Q: What does r2SCAN meta-GGA give for NV in #194 (fixed MoN cell)?
A: The density of states within about 0.2 eV of the Fermi energy is 0.446 states/eV per atom and the ⟨vF⟩ is 2.692 10⁵ m/s.